Calculated properties

HSE06 hybrid DFT run on near-interface H interstitial in SiO2/Si(111), on the a-SiO2 side, 0.8 Å from interface 2, bonds: 1 O at charge +1, 1 Si at charge -1 (remark: one site in one model; its rebonding leaves an atom further out short of a bond; this method missed its lab check) finished: 29Si isotropic hyperfine interaction at the main spin-bearing atom, charge state 0 = -231.4 MHz
r²SCAN+rVV10//rev-vdW-DF2 run on Zr(MeCp)2(CH3) adsorbed on Si-terminated ZrSi2(021) (axes c < a < b) (remark: the same calculation in rev-vdW-DF2 missed its lab check) finished: formation energy E_f with respect to solid zirconium and gaseous CH4 and H2 = 10.94 eV
HSE06-D3(BJ) run on AlN(10-10) fully covered with Al–OH and N–H groups (one adsorbate per top-layer Al or N), band of the O-H stretch of weakly hydrogen-bonded OH bonded to Al (4 modes per cell) at the reacting site before the step O-H* + HfCl4 → O-HfCl3* + HCl, cell covering 0.9 square nanometres finished: intensity-weighted harmonic frequency ΣI_iω_i/ΣI_i = 3813 cm⁻¹
PBEsol on HSE06 geometries run on ZB AsGa, S_As-Ga_As pair, charge 0, spin 1/2, about C1 symmetry, nucleus: Ga with 4 Ga at 2.37 to 2.52 Å, part of the defect and with the most spin (remark: sensitive to the k-mesh; the isotropic part lacks core polarization) finished: isotropic hyperfine parameter a(⁶⁹Ga) = -11.1 MHz, b(⁶⁹Ga) (axial hf term, A∥ = a + 2b) = 60.5 MHz
LDA on r²SCAN+rVV10 geometries run on a free film of body-centred tetragonal (P42/mnm) ZnO, with water at a chemical potential of -1.0 eV from a free molecule's energy at 0 K, from bulk and surface energies alone (remark: the same calculation in r2SCAN+rVV10 missed its lab check; rough under about 2 nm) finished: thickness below which it is more stable than the wurtzite (P63mc) phase (at that phase's density) = 0.53 nm
HSE06 ΔSCF on r²SCAN+rVV10 geometries run on bare GaN(10-10), C atom (bonded to O and Mo, and to N of the surface) of intact adsorbed Mo(CO)6, coverage 1.01 per nm² (remark: its lab check passed, but had no case like this; less sure, as electrons probably drifted into a level that the hole pulls down) finished: C 1s core ionization energy (relative to the vacuum level of the surface with no adsorbate, calibrated using one experimental peak) = 292.02 eV
ωB97M-V//r²SCAN+rVV10 run on fluorinated α-Al2O3(0001), with 10.2 F per nm², ligand transfer F* + Al(CH3)3 → CH3* + AlF(CH3)2, which hands CH3 to a top Al atom (originally bonded to 2 O and 2 F; already with 2 CH3 in place of as many F), 1.37 nm² cell (remark: r2SCAN+rVV10 missed its lab check on barriers; a lower path may exist; the barrier may be largely the molecule's release from another site; the starting surface has a lower form) finished: activation barrier relative to the adsorbed state = 1.82 eV, energy of the TS referenced to the separated reactants = 0.70 eV, activation energy of the reverse reaction, measured from the adsorbed products = 0.21 eV
harmonic transition-state theory on RPBE//rev-vdW-DF2 run on elementary step N2* → 2N* on Ir(211) in the presence of 9.1 NH* per nm², 1.09 nm² of surface per periodic cell (remark: the barrier may be too high, as the path starts above the reactants' lowest state) finished: log₁₀(k_−1/s⁻¹), reverse step, per site with θ = 1 for each reacting adsorbate, T = 300 °C = 2.6, common logarithm of the reaction probability per surface collision from the gas phase at 300 °C, layer blocking not included = -32.7
HSE06 hybrid DFT run on regular network Si-O bond near the interface of a-SiO2 with an a-La2O3 overlayer, 2.7 Å into the amorphous SiO2 from interface 1, total charge 0, reaction: among the atoms of Si-O + HF, a step that breaks La-F, La-O, La-O, La-O, La-F, O-Si and O-H and forms La-O, La-O, La-O, La-O, La-H, O-H and Si-F (remark: one path at one site in one model; may include a change elsewhere in the stack; not checked against measurements) finished: E_IS − E(site⁰) − E(HF, gas) = -1.20 eV, energy of the final state with respect to the neutral site plus free HF = -0.73 eV
RPBE//rev-vdW-DF2 run on the reaction Si3H8* → SiH3SiH2* + SiH3* on Si-terminated HfSi(210) (axes b < c < a) (remark: not checked against measurements; an adsorbate has partly split) finished: reaction energy at infinite separation of the adsorbed species = -0.60 eV
ωB97M-V//ωB97X-D3(BJ) run on the gas-phase oxidative addition IrH(PF3)3 + CH4 → IrH2(CH3)(PF3)3 finished: Eckart κ(T) for the highest transition state at T = 100 °C = 1.8, Eckart κ(T) for the highest transition state at T = 200 °C = 1.4, Eckart κ(T) for the highest transition state at T = 300 °C = 1.3, Eckart κ(T) for the highest transition state at T = 400 °C = 1.2
LAK on r²SCAN geometries run on a-In–Ga–Zn–O with cation ratio In:Ga:Zn = 4:1:1, O atom (bonded to 1 In, 1 Ga and 1 Zn; 3.41 Å from the defect) at an O vacancy (charge 0; the missing O was bonded to 2 In and 1 Ga; nearest metals Ga at 1.6 Å, In at 1.8 Å, In at 2.5 Å, In at 3.3 Å and In at 3.5 Å) (remark: such values missed their lab check; a learned potential made the glass) finished: NQCC C_Q for ¹⁷O = 4.38 MHz
r2SCAN meta-GGA run on MgO [Fm-3m], N_O-B_Mg pair, charge 0, Cs symmetry, local vibrational mode: the 3rd highest of 4 (remark: its lab check passed, but had no case like this) finished: isotopic shift in harmonic frequency on replacing the defect's ¹⁴N with ¹⁵N = -8.1 cm⁻¹, change in harmonic wavenumber when the defect's boron-11 atom is replaced by boron-10 = 4.3 cm⁻¹
r²SCAN+rVV10 run on antipolar orthorhombic (Pbca) HfO2 doped with 6.25 cat.% Lu, charge-compensated by oxygen vacancies on 1.56% of the O sites, on a (111) polar-phase template at 0% epitaxial strain, in its own energetically favored orientation, one Hf30Lu2O63 quasirandom configuration finished: volume per cation = 33.22 Å^3, in-plane film stress, averaged over the two in-plane directions (tensile > 0) = 0.6 GPa
CCSD(T)//ωB97X-D3(BJ) run on gas-phase dissociative electron attachment e⁻ + RhCp(C2H4) → Rh(C2H4)⁻ + Cp (remark: not checked against measurements; some of this molecule's thresholds have a large triples correction) finished: thermochemical onset at 0 K = 2.98 eV
r²SCAN+rVV10 run on H–Si(100)(2×1) with one Si–H bond per dimer atom, O atom (bonded to Mo, and to Si of the surface) of intact adsorbed MoOCl4, coverage = 0.85/nm2 (remark: partly dissociated, with a bond stretched by over 18%; at best metastable, as a reacted form is lower; a bond of the surface opens) finished: length of the O–Mo bond = 1.90 Å, O–Si(surf) bond length = 1.67 Å, vertical distance above the highest heavy atom of the adsorbate-free surface = 1.8 Å